ωB97M-V//ωB97X-D3(BJ) gives the gas-phase dissociative ionization e⁻ + Ti(NMe2)3 → Ti(NMe2)2 + NMe2⁺ (rearranged) + 2 e⁻ (remark: not checked against measurements) a thermodynamic energy threshold E_thr at 0 K of 9.32 eV.